Task: estimate the PBE+D3 result for hexagonal YCo3B2 in P6/mmm.
Answer: lattice constant a 4.963 Å and lattice constant c 2.977 Å
When it is measured, a = 5.042 Å (298 K).